Calculated properties

crystal; space group; method; Sommerfeld coefficient γ in r2SCAN [mJ/(mol K²)]
Y2Ni12P7; P-6; r²SCAN with the coupling to phonons; 34.10
AuCu3-type YIn3; Pm-3m; r²SCAN with the coupling to phonons; 7.41
Nb₃Au₂; I4/mmm, tetragonal; r²SCAN with the coupling to phonons; 11.69
Hf₃Si₂; P4/mbm, tetragonal; r²SCAN with the coupling to phonons; 10.87